{"formula": "wide sample 6 of the Si₀.₅Ge₀.₅/amorphous Ti₀.₅₀(Si,Ge)0.50 junction with Ge replaced by C at site 6 of atomic plane 1 (neighbour shell of 1 Ti, 1 Ge and 2 Si)", "xc": "DFT-r2SCAN", "dopant-induced volume change [Å^3]": -21.3, "remaining energy difference once the dopant is removed [eV]": 0.0027, "magnitude of the irreversible volume change left after dopant removal [Å^3]": 2.1}
{"formula": "Sn for Ge in the film (site 1, with 4 Ni and 2 Si as neighbours) at a contact of amorphous Ni0.50(Si,Ge)0.50 on Si0.5Ge0.5, sample 2", "xc": "r2SCAN (VASP, relaxed, k points: 4, spin orbit: False)", "segregation energy E_seg from the bulk [eV]": -0.06, "electron injection barrier shift [eV]": -0.032, "dopant-induced volume change [Å^3]": 6.25}
{"formula": "Sb for Si in plane 5 (site 3, with 4 Si as neighbours) at a contact of amorphous Ni0.50Si0.50 on Si, sample 4", "xc": "DFT-r2SCAN", "dopant-induced volume change [Å^3]": 8.18, "remaining energy difference once the dopant is removed [eV]": 0.00028, "magnitude of the irreversible volume change left after dopant removal [Å^3]": 0.033}
{"formula": "pathway for BCl insertion into the H₃C-SiH₂CH₃ bond", "xc": "ωB97M-V (PySCF)", "reaction energy E_rxn [kJ/mol]": -245.63}
{"formula": "sulfur replacing silicon at site 2 (surrounded by 2 Ti and 3 Si) in atomic plane 1 of sample 13 of an amorphous Ti₀.₅₀Si₀.₅₀ contact on silicon", "xc": "HSE06 + SOC", "segregation energy E_seg from the bulk [eV]": -1.61, "electron injection barrier shift [eV]": -0.190}
{"formula": "Al in a void of the film (site 1, with 2 Ti and 6 Si as neighbours) at a contact of amorphous Ti0.50Si0.50 on Si, wide sample 3", "xc": "HSE06 (VASP, unrelaxed)", "segregation energy E_seg from the bulk [eV]": 0.39, "electron injection barrier shift [eV]": 0.029}
{"formula": "silicon migration pathway O–Si(IV)–O at the interface between (110) silicon and SiO₂ (model A, around site 8, 129° and 153° Si–O–Si angles)", "xc": "DFT-HSE06", "formation energy with respect to the atom in crystalline silicon [eV]": 3.75, "ΔE of the hop [eV]": 0.04, "migration energy barrier [eV]": 0.69}
{"formula": "O-covered Co monolayer on Co/Ni(111) under a strain of +1%", "xc": "the mean of r2SCAN and BEEF-vdW", "adsorption energy of oxygen at a coverage of 1/4 ML [eV]": -2.63, "work function change at 1/4 ML [eV]": 0.60, "ΔE_swap of the top two layers with O adsorbed [eV per atom]": 0.00}
{"formula": "Sb hopping along O-Si⁴⁺-O in amorphous SiO2 with an oxygen vacancy (around 105: Si-O-Si 144° and 167°)", "xc": "DFT-HSE06", "formation energy with respect to the atom in crystalline silicon [eV]": 3.44, "ΔE of the hop [eV]": -0.630}
{"formula": "the insertion of Ga(CH3) into H3C-SiH3", "xc": "CCSD(T) (PySCF, basis: cc-pV(T+d)Z)", "reaction energy E_rxn [kJ/mol]": -55.59}
{"formula": "O2 on Pt(111) at +2% strain, with oxygen at 3/4 ML", "xc": "BEEF-vdW (Quantum ESPRESSO)", "ΔE‡(O₂ dissociation) [eV]": 1.42, "energy change on dissociative chemisorption of O₂ [eV]": 0.65, "initial work function before O₂ adsorbs [eV]": 6.72}
{"formula": "Sn-for-Si substitution in layer 3 of a-Ti₀.₅₀(Si,Ge)0.50/Si₀.₅Ge₀.₅ interface sample 13 (site 1, NN: 1 Ge + 3 Si)", "xc": "r2SCAN (our DFT code, on VASP's structure, k points: 4, spin orbit: False)", "segregation energy E_seg from the bulk [eV]": 0.12, "electron injection barrier shift [eV]": 0.06}